With r2SCAN+SOC, we obtain for a neutral V_Sr center in trigonal SrZnBiH in P3m1 (36-atom cell, from the pure elements) (remark: doubtful: it includes the strain energy of another functional's geometry) a defect formation energy of 3.68 eV.
With GGA-PBEsol, we obtain for trigonal Ni₉Hf₄Ti₅ in P31m a formation enthalpy of -0.41 eV per atom.
With r²SCAN, we obtain for a neutral V_Au center (12-fold site) in tetragonal CaAu₆Ge₂ in P4/mmm (36-atom cell, from the pure elements) (remark: doubtful) a defect formation energy of 0.26 eV.
Calculations on the (110) surface of VMo8 in I4/mmm (13.2 Å film) with r²SCAN yield a surface energy per unit area of 2.96 J m⁻².
With HSE, we obtain for orthorhombic Fr₃RbCu₄ in Pmmm an average volume per atom of 43.6 Å³ per atom.
Calculations on hexagonal Zr₃Nb₂Ge₃ in P6₃/mcm with HSE12 yield a density of electronic states g(E) within roughly 0.4 eV on either side of the Fermi level of 0.401 states/eV per atom.
With rev-vdW-DF2, we obtain for orthorhombic Ru₂PtCuAl₂ in Cmmm a density of electronic states g(E) within roughly 0.4 eV on either side of the Fermi level of 0.796 states/eV per atom.
With DFT-LDA, we obtain for tetragonal UCu₂Si₂ (100) in I4/mmm (7.8 Å film) a WF of 4.25 eV.
Calculations on Zr4Zn2In5 in P2/m with r2SCAN+D3(BJ)-ATM yield a density of electronic states g(E) within roughly 0.4 eV on either side of the Fermi level of 0.390 states/eV per atom.
With MACE-MPA-0 (machine-learned potential), we obtain for tetragonal ScZr₈ in I4/mmm an average volume per atom of 23.3 Å³ per atom.
With HSE12, we obtain for tetragonal In₂AlN₃ (100) in I4̄m2 (5.1 Å film) a calculated energy gap of 1.66 eV.
With HSEsol+SOC, we obtain for hexagonal MgScAu₂Si₂ (112̄0) in P6̄m2 (4.2 Å film) a WF of 4.39 eV.
With GGA-PBEsol, we obtain for Sr2Ni2As2N in C2/m (remark: without LO-TO splitting) a highest Γ-point phonon frequency of 765 cm⁻¹.
With SG4, we obtain for a neutral Ge interstitial in AuCu2GeTe4 in I-42m (32-atom cell) a density of electronic states g(E) within roughly 0.4 eV on either side of the Fermi level of 0.306 states/eV per atom.
Calculations on tetragonal Ti₂Ni₂Al (100) in P4/mbm (13.4 Å film) with r²SCAN yield an avg. NN distance rNN of 2.468 angstrom, a z_max − z_min of the slab's atomic positions of 12.07 angstrom and a minimum atomic pair distance r_min of 2.375 angstrom.
With HSE, we obtain for tetragonal Ba₄LaO₅ (100) in I4 (4.3 Å film) a density of electronic states g(E) within roughly 0.2 eV on either side of the Fermi level of 0.243 states/eV per atom.
Calculations on tetragonal Ba₂IrAgN in P4/mmm with GGA-PBEsol yield a density of electronic states g(E) within roughly 0.4 eV on either side of the Fermi level of 0.381 states/eV per atom.
Calculations on Nb substituting for V in VRuPtNi in Pmmm (1 in 8) with GGA-PBEsol yield an energy of substitution of -0.32 eV.
Calculations on trigonal EuCd₂Sb₂ (0001) in P3̄m1 (14.9 Å film) with PBEsol+SOC yield a surface energy per unit area of 0.43 J m⁻².
Calculations on a Pt_Cr center (site 2 of 3) in trigonal Cr₂Se₃ in P3̄1c (1 in 16) with r²SCAN yield a cell length a of 6.346 angstrom, a c-axis length of 11.77 angstrom, an average distance from the impurity site to the 6 nearest atoms of 2.562 angstrom and a volume change per atom of 0.174 %.
With vdW-DF2, we obtain for the (100) surface of Y2Sc3GaN6 in C2/m (13.7 Å film) a calculated min. direct gap of 0.490 eV.
With HSE, we obtain for a neutral Pt-on-Au antisite in Pt2Au2Cu3 in P-1 (28-atom cell, from the pure elements) (remark: doubtful: it includes the strain energy of another functional's geometry) a defect formation energy of -0.21 eV.
With HSE, we obtain for rhombohedral BaPdAgZn in R3m a density of electronic states g(E) within roughly 0.4 eV on either side of the Fermi level of 0.346 states/eV per atom.
Calculations on the (11-20) surface of In3Te in R-3m (6.2 Å film) with HSE03+SOC yield a WF of 3.93 eV.
With r²SCAN, we obtain for Sc3Ga in Pm-3m a cell length a of 4.376 angstrom.
Calculations on Ta substituting for Ti (next to 1 Al, 12 Fe and 3 Ti) in Ti3Fe8Al in P3m1 (1 in 9) with HSE (remark: doubtful) yield a density of electronic states g(E) within roughly 0.4 eV on either side of the Fermi level of 0.362 states/eV per atom, an electron spin polarization in an energy window around EF of -5.67 %, a cell spin magnetic moment of 47.4 μ_B and a maximum local spin moment of 2.743 μ_B.
With rVV10, we obtain for rhombohedral Ge₃Te₄ in R3̄m a K0 of 33 GPa.
Calculations on a (100) film of Na3CrO4 (about 10 Å thick (on the ordered crystal's own axes), with Se for the outermost O) with GGA-PBEsol yield a WF of 4.63 eV.
With DFT-LDA, we obtain for monoclinic Mg₃Au₂Ge₄ in C2/m (remark: doubtful: it includes the strain energy of another functional's geometry) a formation enthalpy of -0.21 eV per atom.
Calculations on monoclinic TiTa₂Ge₃Si₃ (001) in C2 (13.3 Å film) with r²SCAN yield a WF of 4.26 eV.
With GGA-PBEsol, we obtain for tetragonal ordered HgS₀.₅Te₀.₅ (110) in I4̄2d (4.4 Å film) an electron affinity χ of 3.96 eV.
Calculations on a (112̄0)-oriented film of Pt₂Ag (about 12 Å thick ({110} on the underlying cubic axes)) with r²SCAN yield a density of electronic states g(E) within roughly 0.2 eV on either side of the Fermi level of 1.071 states/eV per atom.